rev-vdW-DF2 run on SbI3 (solid), molecular solid, space group: R-3, formula units per primitive cell: 2 (remark: this method missed its lab check on differences between like compounds; melting and decomposition are ignored; the crystal's bond lengths may be wrong, to judge by measurements; the molecule's bonding changes as it leaves the crystal; this functional's sublimation energies depend on the pseudopotentials) finished: log₁₀[p_vap(25 °C)/Pa] = -6.8, log₁₀[p_vap(200 °C)/Pa] = 1.0, log₁₀[p_vap(250 °C)/Pa] = 2.3, log₁₀[p_vap(300 °C)/Pa] = 3.3, sublimation point at 1 Torr = 516 K